Calculated properties

With HSE06, we obtain for Al on C's site next to S on C's site in C [Fd-3m] (charge 0, spin 1/2, about Cs symmetry, nucleus: S with 3 C at 1.71 to 1.72 Å and 1 Al at 2.01 Å, part of the defect and with the most spin) (remark: the isotropic part lacks core polarization) a smallest-magnitude principal component of A(³³S) of 229 MHz, a ³³S principal hyperfine coupling constant of intermediate magnitude of 247 MHz and a ³³S HFC tensor principal component (largest in magnitude) of 295 MHz.
Calculations on the reaction CH3OH* → CH3* + OH* on Rh(111) precovered with 1.3 hfac per nm² (1.57 nm² cell, hfac: hexafluoroacetylacetonate) with rev-vdW-DF2 (remark: this method missed its lab check on clean surfaces' barriers; the barrier may be too high, as the path starts above the reactants' lowest state) yield an activation energy (E_a) relative to the adsorbed reactant state of 2.16 eV, a reverse activation energy relative to the separately adsorbed products of 2.16 eV and a transition-state energy relative to the gas-phase reactant of 1.00 eV.